compound	space group	system	theory	remark	result
α-cristobalite SiO2(101) terminated by 4.9 non-geminal single silanol groups per nm²	-	reaction O-H* + SiMe3Cl → O-SiMe2Cl* + CH4 (first ligand exchange), 1.63 nm² surface cell	transition-state theory on ωB97M-V//r²SCAN+rVV10 with a CCSD(T) cluster correction	r2SCAN+rVV10 missed its lab check on barriers; a lower path may exist; other bonds change too	log10 of the rate constant in s⁻¹ from the adsorbed state at 300 °C -5.4; log10 of the rate constant in s⁻¹ from the adsorbed state at 400 °C -2.9
PtSi	Pnma	antisite disorder, long-range order parameter 0.76, where 1 is ordered and 0 random	LDA on PBEsol geometries	the perfect host distorts too; the lattice partly rebuilt itself on relaxing; a cell changed shape, which a film might not allow	Fermi-level DOS per atom 0.27 states/(eV atom); energy per atom relative to the perfect crystal 0.167 eV per atom
amorphous In-Ga-Zn oxide (In:Ga:Zn = 1:3:2)	-	O atom (bonded to 1 In and 3 Zn; 3.32 Å from the defect) at an O vacancy holding one H (charge +1; as H on metal; the missing O was bonded to 2 In, 1 Ga and 1 Zn; nearest metals Ga at 1.7 Å, In at 2.1 Å, In at 2.6 Å, Zn at 2.6 Å and Ga at 3.7 Å)	r²SCAN	such values missed their lab check; a learned potential made the glass	oxygen-17 quadrupolar coupling C_Q -2.78 MHz; quadrupolar asymmetry parameter η_Q 0.45
wurtzite ZnO alloyed with Be at 25% of the cation sites	-	(0001) layer biaxially strained by -3%, one quasi-random Zn36Be12O48 structure, one polar domain	r²SCAN+rVV10	not checked against measurements	piezoelectric coefficient e31 -0.97 C/m2; piezoelectric coefficient e15 -0.61 C/m2; e31,f -1.16 C/m2